Calculated properties

Q: What does DFT-r2SCAN give for Ti (space group P63/mmc) (in shear on (0001) along [2-1-10], other stresses relaxed) (remark: in r2SCAN the structure is unstable, or nearly so, even before it's strained)?
A: The strain energy (at 1.4% shear strain) is 0.6 meV/atom, the strain energy (at 3.5% shear strain) is 3.5 meV/atom, the strain energy (at 7% shear strain) is 13.6 meV/atom, the strain energy (at 10.5% shear strain) is 29.3 meV/atom, the strain energy (at 14% shear strain) is 49.4 meV/atom and the strain energy (at 17.5% shear strain) is 72.1 meV/atom.

Task: estimate the DFT-r2SCAN result for La2O3 (space group P-3m1) (A-type structure, in shear on (0001) along [-12-10], other stresses relaxed) (remark: the indices depend on the axes' setting, which may be turned 180° about c from the usual one).
Answer: strain energy (at 1.4% shear strain) 0.4 meV/atom, strain energy (at 3.5% shear strain) 2.5 meV/atom, strain energy (at 7% shear strain) 9.9 meV/atom, strain energy (at 10.5% shear strain) 21.6 meV/atom, strain energy (at 14% shear strain) 36.5 meV/atom and strain energy (at 17.5% shear strain) 53.1 meV/atom

Task: estimate the DFT-r2SCAN result for TiN (space group Fm-3m) (in tension along [210], other stresses relaxed) (remark: past the first instability in r2SCAN).
Answer: strain energy (at 12.5% tensile strain) 162.7 meV/atom, strain energy (at 15% tensile strain) 214.9 meV/atom, strain energy (at 17.5% tensile strain) 267.2 meV/atom and strain energy (at 20% tensile strain) 318.2 meV/atom

Q: What does DFT-r2SCAN give for Rh (rhodium metal) (space group Fm-3m, No. 225) (in uniaxial strain normal to (100), lateral lattice held) (remark: run without spin, though a magnetic state lies lower at the highest stress; past the first instability in r2SCAN)?
A: The strain energy (at 12% tensile strain) is 211.4 meV/atom, the strain energy (at 15% tensile strain) is 307.8 meV/atom, the strain energy (at 18% tensile strain) is 412.0 meV/atom, the strain energy (at 21% tensile strain) is 520.1 meV/atom, the strain energy (at 24% tensile strain) is 629.2 meV/atom and the strain energy (at 27% tensile strain) is 738.1 meV/atom.

Task: estimate the DFT-r2SCAN result for C (carbon) (space group Fd-3m, No. 227) (in biaxial tension in (111), equal strains in the plane, free along its normal).
Answer: strain energy (at 24% biaxial strain) 1423.8 meV/atom and strain energy (at 26% biaxial strain) 1588.8 meV/atom

Q: What does DFT-r2SCAN give for Ta (tantalum) (space group Im-3m, No. 229) (in tension along [210], other stresses relaxed)?
A: The strain energy (at 15% tensile strain) is 152.5 meV/atom, the strain energy (at 17.5% tensile strain) is 195.7 meV/atom, the strain energy (at 18.8% tensile strain) is 217.3 meV/atom and the strain energy (at 20% tensile strain) is 237.5 meV/atom.

Task: estimate the DFT-r2SCAN result for RuSi (ruthenium monosilicide) (space group Pm-3m, No. 221) (in tension along [111], other stresses relaxed) (remark: past the first instability in r2SCAN).
Answer: strain energy (at 10% tensile strain) 69.9 meV/atom, strain energy (at 12.5% tensile strain) 102.6 meV/atom, strain energy (at 15% tensile strain) 137.7 meV/atom, strain energy (at 17.5% tensile strain) 174.1 meV/atom, strain energy (at 20% tensile strain) 211.0 meV/atom and strain energy (at 22.5% tensile strain) 247.8 meV/atom

Q: What does DFT-r2SCAN give for an ordered alloy with In substituting for 1 of 6 Ga atoms in GaN (gallium nitride) (space group P63mc, No. 186) (wurtzite structure, neutral Ga5InN6 cell of symmetry P31m, in tension along [0001], other stresses relaxed)?
A: The strain energy (at 1% tensile strain) is 1.2 meV/atom, the strain energy (at 2.5% tensile strain) is 7.4 meV/atom, the strain energy (at 5% tensile strain) is 29.1 meV/atom, the strain energy (at 7.5% tensile strain) is 64.3 meV/atom, the strain energy (at 10% tensile strain) is 110.7 meV/atom and the strain energy (at 12.5% tensile strain) is 164.5 meV/atom.

Task: estimate the DFT-r2SCAN result for Al (aluminum) (space group Fm-3m, No. 225) (in tension along [110], other stresses relaxed).
Answer: strain energy (at 1% tensile strain) 0.6 meV/atom, strain energy (at 2.5% tensile strain) 3.2 meV/atom, strain energy (at 5% tensile strain) 11.8 meV/atom, strain energy (at 7.5% tensile strain) 23.9 meV/atom, strain energy (at 10% tensile strain) 37.9 meV/atom and strain energy (at 12.5% tensile strain) 52.3 meV/atom

Task: estimate the DFT-r2SCAN result for Ir (iridium) (space group Fm-3m, No. 225) (in compression along [110], other stresses relaxed) (remark: past the first instability in r2SCAN).
Answer: strain energy (at 12% compressive strain) 606.2 meV/atom, strain energy (at 14% compressive strain) 876.2 meV/atom, strain energy (at 16% compressive strain) 1207.1 meV/atom, strain energy (at 17.4% compressive strain) 1481.1 meV/atom, strain energy (at 18% compressive strain) 1592.0 meV/atom and strain energy (at 18.5% compressive strain) 1686.8 meV/atom

Q: What does DFT-r2SCAN give for BaTiO3 (BTO) (space group P4mm, No. 99) (tetragonal perovskite structure, in shear on (010) along [001], other stresses relaxed) (remark: in r2SCAN the structure is unstable, or nearly so, even before it's strained)?
A: The strain energy (at 12.2% shear strain) is 49.4 meV/atom, the strain energy (at 14% shear strain) is 63.4 meV/atom, the strain energy (at 14.8% shear strain) is 69.8 meV/atom, the strain energy (at 15.8% shear strain) is 77.9 meV/atom and the strain energy (at 17.5% shear strain) is 92.5 meV/atom.

Task: estimate the DFT-r2SCAN result for Si3N4 (space group P63/m) (β-Si3N4-type structure, in compression along [0001], other stresses relaxed) (remark: past the first instability in r2SCAN).
Answer: strain energy (at 12% compressive strain) 316.4 meV/atom, strain energy (at 14% compressive strain) 449.0 meV/atom, strain energy (at 16% compressive strain) 612.4 meV/atom, strain energy (at 18% compressive strain) 810.6 meV/atom, strain energy (at 20% compressive strain) 1048.4 meV/atom and strain energy (at 22% compressive strain) 1330.8 meV/atom